First-principles data

At the PET-MAD (a learned potential) level, Si hopping along O-Ge(for Si⁴⁺)-NH(for O) at a Si(110)/SiO2 interface, model D (around 28: Si-O-Si 158° and 135°) at +3.0% strain shows a formation energy referenced to the atom in crystalline Si of 2.54 eV and a site energy difference (final site minus initial site) of -0.637 eV. According to PET-MAD (a learned potential), O hopping along Si²⁺-O-Si⁴⁺ at a Si(001)/SiO2 interface, model A (across 29: Si-O-Si 171°) at +7.5% strain has a site energy difference (final site minus initial site) of -0.000122 eV and a migration barrier of 0.491 eV. At the r2SCAN (relaxing) level, the S-doped Mo Σ13(320) GB (substitutional, open site + tight site) shows a segregation energy normalised per defect of -2.18 eV, an excess volume per unit area of 1.05 Å and an area-specific resistance of 1.208 fΩ m². At the a tunnelling model on HSE06 + SOC level, As for Si in the film (site 7, with 4 Ti, 2 Ge and 2 Si as neighbours) at a contact of amorphous Ti0.33(Si,Ge)0.67 on Si0.5Ge0.5, sample 4 shows a log₁₀[ρ$_c$/(Ω cm²)] of -8.95.